| crystal | system | method | shortest Cl-Ir distance [Å] | Bader charge of the Cl solute [e] | expansion normal to the boundary, relative to the clean one [Å] |
|---|---|---|---|---|---|
| Cl at the Σ5 (210)[001] symmetric tilt grain boundary of Ir (fcc) | substituting for Ir, 1.21 solute atoms per nm² | r²SCAN | 2.42 | -0.35 | 0.06 |